First-principles data

r2SCAN run on an extra Rh atom in amorphous As2Se3, charge -1, mean over cells' lowest sites (remark: this method missed its lab check; a learned potential made the glass; the guest binds to a flaw of the glass in some cells) finished: distance from Rh to its nearest atom = 2.40 Å
r2SCAN run on Si (Fd-3m), Rh on Si's site at the perfect screw dislocation, Burgers vector 1/2⟨110⟩, line along ⟨110⟩, core structure: glide set, reconstructed with a double period, one defect per 15.4 Å of line finished: distance from Rh to its nearest atom (in the bulk, charge +1) = 2.33 Å, Löwdin charge of Rh (in the bulk, charge +1) = 0.17 e